Calculations on Ga4Al4Te3SeS4 (P3m1) with DFT (LDA) (remark: doubtful) yield an electron band mass of 0.21 m0.
Calculations on Mg₃TeSe₂ (Immm) with DFT (PBEsol) (remark: doubtful) yield an electron band mass of 0.26 m0.
With DFT (r2SCAN), we obtain for Al2TaNbO8 (Cm) (-3% biaxial strain in the (100) plane) (remark: doubtful) an electron band mass of 4.50 m0.
Calculations on C₄H₆N₄O₃S₂ (P1̄) (under 4 GPa) with HSE06+D3(BJ) (remark: doubtful: the cell isn't fully relaxed) yield an electron band mass of 2.18 m0.
With hybrid DFT (HSE06), we obtain for In₄Al₂P₅As (P3m1) ((0001) biaxial strain, ε = +1.6%) an electron band mass of 0.11 m0.
With mTASK, we obtain for BaTeWO₆ (P3) an electron band mass of 1.75 m0.
With TASK, we obtain for Sb4SSe3Te2 (R3m) an electron band mass of 0.21 m0.
With r2SCAN+rVV10, we obtain for ZnSnSSe (P6₃mc) ((0001) biaxial strain, ε = -1%) an electron band mass of 0.44 m0.
Calculations on CsGeO₆I (P312) with DFT (LDA) yield an electron band mass of 0.62 m0.
Calculations on AlInS₃ (R3m) with DFT (LDA) yield an electron band mass of 0.19 m0.
With TASK, we obtain for C₁₂H₁₂S₄ (P2₁/c) (under 4 GPa) an electron band mass of 4.57 m0.
Calculations on SrMgO₄ (C2) ((100) biaxial strain, ε = +1.5%) with mBJ (remark: doubtful) yield an electron band mass of 2.03 m0.
With GLLB-SC, we obtain for CS2 (P42/mnm) (remark: doubtful) an electron band mass of 1.59 m0.
With DFT (PBEsol), we obtain for germanium dioxide (I4₁/amd) an electron band mass of 0.27 m0.
With DFT (r2SCAN), we obtain for KCaHgSb (P4̄3m) (with the lattice vectors of KBaHgSb) an electron band mass of 0.74 m0.
With optB88-vdW, we obtain for In₂AlP₂As (Cm) an electron band mass of 0.06 m0.